Computed values

Nb3Pt4Al2 (space group C2/m, #12) by DFT (r2SCAN) => field gradient Vzz (Al) 0.83 ×10²¹ V/m², field gradient's asymmetry (Al) 0.50, quadrupole coupling size (Al) 2.96 MHz, highest NQR line (Al) 0.850 MHz
RhCuSi (space group P4/nmm, #129) by DFT (r2SCAN) => field gradient Vzz (Rh) 1.27 ×10²¹ V/m², field gradient's asymmetry (Rh) 0.00, field gradient Vzz (Cu) 0.65 ×10²¹ V/m², field gradient's asymmetry (Cu) 0.00, quadrupole coupling size (Cu) 3.43 MHz, highest NQR line (Cu) 1.72 MHz
LaAg2MnCl8 (space group P-1, #2) by r2SCAN+U+rVV10 => field gradient Vzz (Ag) -6.34 ×10²¹ V/m², field gradient's asymmetry (Ag) 0.74, field gradient Vzz (La) 13.7 ×10²¹ V/m², field gradient's asymmetry (La) 0.20, quadrupole coupling size (La) 68.3 MHz, highest NQR line (La) 14.6 MHz
Ba4Mg (space group Cmme) by DFT (r2SCAN) => field gradient Vzz (Mg) 0.40 ×10²¹ V/m², field gradient's asymmetry (Mg) 0.08, quadrupole coupling size (Mg) 1.93 MHz, highest NQR line (Mg) 0.579 MHz
NbV2In (space group P4/mmm, #123) by DFT (r2SCAN) => field gradient Vzz (Nb) 7.43 ×10²¹ V/m², field gradient's asymmetry (Nb) 0.00, quadrupole coupling size (Nb) 57.5 MHz, highest NQR line (Nb) 9.58 MHz, field gradient Vzz (V) -2.20 ×10²¹ V/m², field gradient's asymmetry (V) 0.00
Y8IrGa2 (space group C2/m, #12) by DFT (r2SCAN) => field gradient Vzz (Ga) 3.91 ×10²¹ V/m², field gradient's asymmetry (Ga) 0.17, quadrupole coupling size (Ga) 16.2 MHz, highest NQR line (Ga) 8.12 MHz
Cs2RbBi (space group P6_3/mmc, #194) by r2SCAN+rVV10 => field gradient Vzz (Cs) -4.08 ×10²¹ V/m², field gradient's asymmetry (Cs) 0.00, quadrupole coupling size (Cs) 0.338 MHz, highest NQR line (Cs) 0.072 MHz, field gradient Vzz (Rb) 8.06 ×10²¹ V/m², field gradient's asymmetry (Rb) 0.00
Na2MgSn2S6 (space group C2/m) by DFT (r2SCAN) => field gradient Vzz (Na) -0.38 ×10²¹ V/m², field gradient's asymmetry (Na) 0.38, quadrupole coupling size (Na) 0.949 MHz, highest NQR line (Na) 0.486 MHz, field gradient Vzz (Mg) -0.53 ×10²¹ V/m², field gradient's asymmetry (Mg) 0.38
Sc6Sn2Ge (space group P-62m) by DFT (r2SCAN) => field gradient Vzz (Sn) 6.91 ×10²¹ V/m², field gradient's asymmetry (Sn) 0.00, field gradient Vzz (Ge) -7.34 ×10²¹ V/m², field gradient's asymmetry (Ge) 0.00, quadrupole coupling size (Ge) 34.8 MHz, highest NQR line (Ge) 5.80 MHz
gugiaite (Ca2BeSi2O7) by DFT (r2SCAN) => field gradient Vzz (Ca) -2.48 ×10²¹ V/m², field gradient's asymmetry (Ca) 0.38, quadrupole coupling size (Ca) 2.45 MHz, highest NQR line (Ca) 0.517 MHz, field gradient Vzz (Be) 0.139 ×10²¹ V/m², field gradient's asymmetry (Be) 0.00
Ba2BiS3 (space group Immm, #71) by r2SCAN+rVV10 => field gradient Vzz (Ba) 6.23 ×10²¹ V/m², field gradient's asymmetry (Ba) 0.42, quadrupole coupling size (Ba) 35.6 MHz, highest NQR line (Ba) 18.3 MHz, field gradient Vzz (Bi) -62.8 ×10²¹ V/m², field gradient's asymmetry (Bi) 0.10
FeTi4(PO4)6 (space group P-1, #2) by r2SCAN+U => field gradient Vzz (Fe) 21.8 ×10²¹ V/m², field gradient's asymmetry (Fe) 0.33
BeP (space group C2/m, #12) by DFT (r2SCAN) => field gradient Vzz (Be) 0.14 ×10²¹ V/m², field gradient's asymmetry (Be) 0.62, quadrupole coupling size (Be) 0.179 MHz, highest NQR line (Be) 0.095 MHz, field gradient Vzz (P) 8.96 ×10²¹ V/m², field gradient's asymmetry (P) 0.02
Mg5Au6Ge (space group Cmmm, #65) by DFT (r2SCAN) => field gradient Vzz (Ge) 2.05 ×10²¹ V/m², field gradient's asymmetry (Ge) 0.16, quadrupole coupling size (Ge) 9.71 MHz, highest NQR line (Ge) 1.62 MHz
C20H32Ag2N6O6P2 (space group P-1, #2) by r2SCAN+rVV10 => field gradient Vzz (Ag) -13.9 ×10²¹ V/m², field gradient's asymmetry (Ag) 0.32, field gradient Vzz (P) -7.17 ×10²¹ V/m², field gradient's asymmetry (P) 0.17
Mn2VS6 (space group C2/m, #12) by r2SCAN+rVV10 => field gradient Vzz (Mn) -1.67 ×10²¹ V/m², field gradient's asymmetry (Mn) 0.84, quadrupole coupling size (Mn) 13.3 MHz, highest NQR line (Mn) 3.61 MHz, field gradient Vzz (V) -3.00 ×10²¹ V/m², field gradient's asymmetry (V) 0.81